DFT results

Crystal; Space group; Theory; Remark; Magnetic moment [μB per atom]
CuPd(CN)4; Cmcm; r²SCAN+rVV10; -; 0.00
orthorhombic LaScO3; Pnma; PBE0; -; 0.00
Mn6AlGe; P4/mmm; r²SCAN+rVV10; -; 0.38
Fe15Ir; Pm-3m; r²SCAN; -; 2.56
Ir16GaSi15; Cm; r²SCAN; -; 0.00
langasite-type Sr3Fe3TaSi2O14; -; HSE; the magnetic order is undecided; 0.22
hexagonal nickel(II) telluride; -; r²SCAN; the magnetic order is undecided; 0.00
Zn2SnO4; R-3; r²SCAN; -; 0.00